| Compound | Space group | System | measured | Method | Refractive index at 589 nm including excitonic effects |
|---|---|---|---|---|---|
| CaTi2O4-type MgAl2O4 | - | - | MgAl2O4 (spinel, Fd-3m): refractive index 1.719 (at 589 nm, artificial) | HSE06+BSE | 1.784 |
| HfGeO4 | I41/amd | - | - | G0W0+BSE | 1.946 |
| antifluorite Li2Te | Fm-3m | - | - | HSE06+BSE | 2.546 |
| hexagonal aluminum oxide (Al2O3) | P6_3/mmc | - | Al2O3 (phase not stated): refractive index 1.76 (at 500 nm, bulk) | HSE06+BSE | 1.784 |
| cubic GeSi5N8 | F-43m | at a pressure of 6 GPa | - | G0W0+BSE | 2.263 |
| monoclinic MgHfSiO5 | C2/c | - | - | HSE06+BSE | 1.860 |
| trigonal Sr3SSe2 | P-3m1 | +0.5% [1-100] uniaxial strain | - | HSE06+BSE | 2.468 |
| cubic Cd4SiGeO8 | F-43m | in the Zn4SiGeO8 lattice | - | HSE06+BSE | 1.944 |